With HSE06, we obtain for a nitrogen-on-boron antisite (N_B) in h-boron nitride (at the measured lattice, charge +1, spin 1/2, about D3h symmetry, nucleus: B with 3 N at 1.44 to 1.46 Å, 5.0 Å from the atom with the most spin, mean of 6 alike) a ¹¹B nuclear quadrupole coupling eQV_zz/h of 3.69 MHz, an electric field gradient asymmetry parameter of 0.10 and a spin-up minus spin-down electron count in the atom's Voronoi cell of 0.000 electrons. With DD-PBE0 on HSE06 geometries, we obtain for a titanium–boron defect pair (Ti_Mg–B_Mg) in magnesium monoxide (charge -1, spin 1, about Cs symmetry, nucleus: B with 1 O at 1.35 Å, 1 Ti at 2.17 Å and 2 Mg at 2.51 Å, part of the defect, 2.17 Å from the atom with the most spin) (remark: the sign means little, as η is near 1) a ¹¹B nuclear quadrupole coupling eQV_zz/h of -3.18 MHz. With HSE06, we obtain for a phosphorus–boron defect pair (P_Si–B_Si) in sinoite (disilicon dinitride oxide) (charge -1, spin 1/2, about C1 symmetry, nucleus: B with 1 O at 1.47 Å and 3 N at 1.57 to 1.59 Å, part of the defect, 3.03 Å from the atom with the most spin) (remark: this charge is never the stable one) a ¹¹B nuclear quadrupole coupling eQV_zz/h of -0.25 MHz, an electric field gradient asymmetry parameter of 0.84, a spin-up minus spin-down electron count in the atom's Voronoi cell of 0.056 electrons, an atomic s spin population ρs (PAW sphere) of 0.014 electrons and a local p-channel spin population (PAW-sphere projection) of 0.038 electrons. With HSE06, we obtain for a carbon–boron defect pair (C_Si–B_Si) in 4H-carborundum [P63mc, #186] (4H polytype, charge 0, spin 1/2, on the quasi-cubic site of Si and the quasi-cubic site of Si, about C1 symmetry, nucleus: B with 3 C at 1.64 Å, part of the defect, 2.64 Å from the atom with the most spin) a ¹¹B nuclear quadrupole coupling eQV_zz/h of 4.09 MHz, an electric field gradient asymmetry parameter of 0.02, a spin-up minus spin-down electron count in the atom's Voronoi cell of 0.023 electrons and a local p-channel spin population (PAW-sphere projection) of 0.001 electrons. With HSE06, we obtain for B on Si's site next to interstitial K in α-quartz SiO2 [P3221] (charge +1, spin 1/2, about C1 symmetry, nucleus: B with 3 O at 1.35 to 1.38 Å, part of the defect, 2.79 Å from the atom with the most spin) a ¹¹B nuclear quadrupole coupling eQV_zz/h of 3.28 MHz, an electric field gradient asymmetry parameter of 0.26 and a spin-up minus spin-down electron count in the atom's Voronoi cell of -0.001 electrons.